Simulation summary

With PET-OMat-S+D3(BJ) (machine-learned potential), we obtain for SrCa2Se3 (P-3m1) a G_H of 32.51 GPa, a Young's modulus (Voigt–Reuss–Hill average) of 79.98 GPa, a single-crystal elastic constant C11 of 89.57 GPa, a single-crystal elastic constant C12 of 24.71 GPa, a single-crystal elastic constant C13 of 33.33 GPa and a single-crystal elastic constant C33 of 82.70 GPa.
Calculations on HfNb2VN4 (P3m1) with PET-OMat-S (machine-learned potential) yield a G_H of 136.8 GPa, a Young's modulus (Voigt–Reuss–Hill average) of 355.1 GPa, a single-crystal elastic constant C11 of 499.1 GPa, a single-crystal elastic constant C12 of 178.4 GPa, a single-crystal elastic constant C13 of 183.7 GPa and a single-crystal elastic constant C33 of 555.0 GPa.
Calculations on Cu2ZnGeSeS3 (Cm) with SevenNet-l3i5 (machine-learned potential) yield a G_H of 24.68 GPa, a Young's modulus (Voigt–Reuss–Hill average) of 65.91 GPa, a max. Γ phonon freq. (computed cell) of 323.2 cm^-1, a mixing energy relative to Cu2ZnGeSe4 and Cu2ZnGeS4 in the I-42m structure of 4.224 meV per atom, a VRH Poisson's ratio of 0.336 and a polycrystalline P-wave velocity of 4.655 km s⁻¹.
Calculations on PbGeSi4 (Imm2) with PBEsol yield a G_H of 42.18 GPa, a Young's modulus (Voigt–Reuss–Hill average) of 105.7 GPa, a VRH Poisson's ratio of 0.253, a polycrystalline P-wave velocity of 5.218 km s⁻¹, a transverse elastic wave velocity in the polycrystal of 3.002 km s⁻¹ and an elastic Debye temperature θ_D of 348.1 K.
Calculations on SrAgTeCl (P4/nmm) with PET-OMAD-S (machine-learned potential) yield a G_H of 11.89 GPa, a Young's modulus (Voigt–Reuss–Hill average) of 32.34 GPa, a single-crystal elastic constant C11 of 71.38 GPa, a single-crystal elastic constant C12 of 27.53 GPa, a single-crystal elastic constant C13 of 27.85 GPa and a single-crystal elastic constant C33 of 45.39 GPa.
Calculations on SrCa2Cd3O6 (C2/m) with MACE-MPA-0+D3(BJ) (machine-learned potential) yield a G_H of 53.98 GPa, a Young's modulus (Voigt–Reuss–Hill average) of 139.2 GPa, a max. Γ phonon freq. (computed cell) of 456.0 cm^-1, a mixing energy relative to SrCa5O6 and SrCd5O6 in the C2/m structure of -12.79 meV per atom, a VRH Poisson's ratio of 0.289 and a polycrystalline P-wave velocity of 5.532 km s⁻¹.
Calculations on Zn2Sn2Bi2PAs (P1) with PET-MAD-S 1.6 (machine-learned potential) yield a G_H of 25.55 GPa, a Young's modulus (Voigt–Reuss–Hill average) of 65.18 GPa, a max. Γ phonon freq. (computed cell) of 309.5 cm^-1, a mixing energy relative to Zn2Sn2P3As and Zn2Sn2Bi3As in the C2 structure of 23.29 meV per atom, a VRH Poisson's ratio of 0.276 and a polycrystalline P-wave velocity of 3.579 km s⁻¹.
Calculations on ordered Cs0.5K1.5Se (P-4m2) with PET-MAD-S 1.6 (machine-learned potential) yield a G_H of 5.54 GPa, a Young's modulus (Voigt–Reuss–Hill average) of 14.87 GPa, a single-crystal elastic constant C11 of 23.97 GPa, a single-crystal elastic constant C12 of 13.20 GPa, a single-crystal elastic constant C13 of 9.67 GPa and a single-crystal elastic constant C33 of 27.76 GPa.
With MACE-MPA-0 (machine-learned potential), we obtain for NiAu2Cu (Pmmm) a G_H of 39.50 GPa, a Young's modulus (Voigt–Reuss–Hill average) of 108.5 GPa, a VRH Poisson's ratio of 0.373, a polycrystalline P-wave velocity of 3.671 km s⁻¹, a transverse elastic wave velocity in the polycrystal of 1.649 km s⁻¹ and an elastic Debye temperature θ_D of 225.8 K.
With MACE-MPA-0 (machine-learned potential), we obtain for CdLaYAl (F-43m) a G_H of 26.40 GPa, a Young's modulus (Voigt–Reuss–Hill average) of 67.56 GPa, a single-crystal elastic constant C11 of 71.27 GPa, a single-crystal elastic constant C12 of 40.89 GPa, a single-crystal elastic constant C44 of 38.22 GPa and a VRH Poisson's ratio of 0.279.
Calculations on LaTlS2 (R3m) with PET-OMAD-S (machine-learned potential) yield a G_H of 13.28 GPa, a Young's modulus (Voigt–Reuss–Hill average) of 36.32 GPa, a single-crystal elastic constant C11 of 62.75 GPa, a single-crystal elastic constant C12 of 40.51 GPa, a single-crystal elastic constant C13 of 34.40 GPa and a single-crystal elastic constant C33 of 65.36 GPa.
With PET-MAD-S 1.6 (machine-learned potential), we obtain for Ta2VN3 (P6_3/mmc) a G_H of 220.4 GPa, a Young's modulus (Voigt–Reuss–Hill average) of 531.2 GPa, a single-crystal elastic constant C11 of 523.1 GPa, a single-crystal elastic constant C12 of 146.8 GPa, a single-crystal elastic constant C13 of 192.8 GPa and a single-crystal elastic constant C33 of 609.3 GPa.
With rVV10, we obtain for YAuSTe (R-3m) a G_H of 8.26 GPa, a Young's modulus (Voigt–Reuss–Hill average) of 23.35 GPa, a single-crystal elastic constant C11 of 79.20 GPa, a single-crystal elastic constant C12 of 63.40 GPa, a single-crystal elastic constant C13 of 24.72 GPa and a single-crystal elastic constant C33 of 51.08 GPa.
With MACE-MPA-0 (machine-learned potential), we obtain for PtCu2Al (I-4m2) a G_H of 51.98 GPa, a Young's modulus (Voigt–Reuss–Hill average) of 140.6 GPa, a single-crystal elastic constant C11 of 210.3 GPa, a single-crystal elastic constant C12 of 122.2 GPa, a single-crystal elastic constant C13 of 145.0 GPa and a single-crystal elastic constant C33 of 181.7 GPa.
With SevenNet-0 (machine-learned potential), we obtain for Al4AsSe3 (I4/mmm) a G_H of 33.89 GPa, a Young's modulus (Voigt–Reuss–Hill average) of 88.70 GPa, a single-crystal elastic constant C11 of 145.6 GPa, a single-crystal elastic constant C12 of 47.91 GPa, a single-crystal elastic constant C13 of 37.55 GPa and a single-crystal elastic constant C33 of 159.0 GPa.
With PET-OMat-S (machine-learned potential), we obtain for Ni2AuGa (P4/mmm) a G_H of 65.98 GPa, a Young's modulus (Voigt–Reuss–Hill average) of 173.9 GPa, a single-crystal elastic constant C11 of 236.6 GPa, a single-crystal elastic constant C12 of 104.3 GPa, a single-crystal elastic constant C13 of 133.9 GPa and a single-crystal elastic constant C33 of 218.0 GPa.
Calculations on BaSrCd2Zn2 (P-3m1) with PET-OMAD-S (machine-learned potential) yield a G_H of 13.22 GPa, a Young's modulus (Voigt–Reuss–Hill average) of 34.95 GPa, a single-crystal elastic constant C11 of 61.54 GPa, a single-crystal elastic constant C12 of 26.12 GPa, a single-crystal elastic constant C13 of 24.88 GPa and a single-crystal elastic constant C33 of 34.49 GPa.
With PET-OMat-S (machine-learned potential), we obtain for TiTaGe (I4/mmm) a G_H of 34.54 GPa, a Young's modulus (Voigt–Reuss–Hill average) of 95.88 GPa, a single-crystal elastic constant C11 of 169.2 GPa, a single-crystal elastic constant C12 of 164.2 GPa, a single-crystal elastic constant C13 of 81.43 GPa and a single-crystal elastic constant C33 of 292.4 GPa.
With PET-OMat-S (machine-learned potential), we obtain for ordered ZnTe0.25Se0.75 (Pm-3m) a G_H of 28.05 GPa, a Young's modulus (Voigt–Reuss–Hill average) of 71.37 GPa, a single-crystal elastic constant C11 of 97.26 GPa, a single-crystal elastic constant C12 of 29.69 GPa, a single-crystal elastic constant C44 of 24.76 GPa and a VRH Poisson's ratio of 0.272.
With PET-OMat-S (machine-learned potential), we obtain for Fe2Mn3Ni (C2/m) (remark: not the ground state) a G_H of 116.5 GPa, a Young's modulus (Voigt–Reuss–Hill average) of 264.4 GPa, a VRH Poisson's ratio of 0.135, a polycrystalline P-wave velocity of 5.639 km s⁻¹, a transverse elastic wave velocity in the polycrystal of 3.665 km s⁻¹ and an elastic Debye temperature θ_D of 543.1 K.
With PET-MAD-S 1.6 (machine-learned potential), we obtain for Rb4SiCN4 (C2/m) a G_H of 9.58 GPa, a Young's modulus (Voigt–Reuss–Hill average) of 25.32 GPa, a VRH Poisson's ratio of 0.322, a polycrystalline P-wave velocity of 3.404 km s⁻¹, a transverse elastic wave velocity in the polycrystal of 1.744 km s⁻¹ and an elastic Debye temperature θ_D of 204.2 K.
Calculations on In2CN2O2 (P63/mmc) with PBEsol yield a G_H of 19.41 GPa, a Young's modulus (Voigt–Reuss–Hill average) of 55.68 GPa, a single-crystal elastic constant C11 of 167.4 GPa, a single-crystal elastic constant C12 of 133.6 GPa and a single-crystal elastic constant C13 of 112.2 GPa.
With MACE-MPA-0 (machine-learned potential), we obtain for Zr4Ta4ZnAu3 (I4mm) a G_H of 44.43 GPa, a Young's modulus (Voigt–Reuss–Hill average) of 120.5 GPa, a single-crystal elastic constant C11 of 202.6 GPa, a single-crystal elastic constant C12 of 88.41 GPa, a single-crystal elastic constant C13 of 119.2 GPa and a single-crystal elastic constant C33 of 207.8 GPa.
Calculations on LuSnSbO6 (P312) with vdW-DF2 yield a G_H of 71.84 GPa, a Young's modulus (Voigt–Reuss–Hill average) of 182.8 GPa, a single-crystal elastic constant C11 of 259.8 GPa, a single-crystal elastic constant C12 of 110.5 GPa and a single-crystal elastic constant C13 of 87.78 GPa.